First-principles data

Th2Se3S (P21) | HSE06 | theoretical direct band gap: 2.61 eV
CsTlSe2 (I4/mcm) | r²SCAN+rVV10 | total magnetic moment per atom: 0.00 Bohr magnetons per atom